Calculated properties

According to PBEsol+DMFT, Sr3TiFe2O9 [P4/mmm] (+1.6% uniaxial strain along [110], other dimensions held) has a largest local d moment surviving at long times in the paramagnet of 3.759 μB and a largest instantaneous d-shell magnetic moment of 3.920 μB.

According to hybrid DFT (HSE06), rhombohedral NaBrF2 [R-3m] (under an applied pressure of 15 GPa) has a calculated band-gap energy of 2.23 eV.